Computed values

H-capped Si(111) with H bonded 1:1 to the top-layer Si atoms, Cl atom (in ClMoO2; bonded to Mo) of the adsorbed product of the step Si-H* + MoO2Cl2 → Si-MoO2Cl* + HCl, coverage = 0.87/nm2 | r2SCAN on r2SCAN+rVV10 geometries (remark: the product may have lower forms) | ground-state Bader charge of Cl -0.51 e
Ir(111), with a quarter layer of O in fcc hollows (2×2), Cl atom (bonded to Si; one of 5 alike) of intact adsorbed Si2Cl6, coverage 0.98 per nm² | r2SCAN on r2SCAN+rVV10 geometries (remark: at best metastable, as a reacted form is lower) | ground-state Bader charge of Cl -0.72 e | highest minus lowest initial-state Cl 2p3/2 core-level shift (CLS) among like atoms 0.28 eV
Mo(110), with half a layer of O in threefold hollows (2×1), Cl atom (bonded to Mo; Cl-Mo 2.26 Å) of intact adsorbed MoCl5, coverage 0.89 per nm² | r2SCAN on r2SCAN+rVV10 geometries (remark: partly dissociated, with a bond stretched by over 18%; at best metastable, as a reacted form is lower) | ground-state Bader charge of Cl -0.46 e
β-Si3N4(0001) with 6.0 NH2 and 6.0 NH per nm², Cl atom (in Cl2H2NZr; bonded to Zr; accepting an H bond from N; Cl-Zr 2.56 Å) of the adsorbed product of the step N-ZrCl3* + NH3 → N-ZrCl2(NH2)* + HCl (earlier: ZrCl4 binds at N-H and loses Cl as HCl), coverage 0.67 per nm² | r2SCAN on r2SCAN+rVV10 geometries (remark: the product may have lower forms) | ground-state Bader charge of Cl -0.74 e | Q_Bader of Cl (final state, incl. core-hole charge) 0.03 e | increase in the adsorbate's Bader electron population with the core hole (an overestimate of the charge transfer) 0.23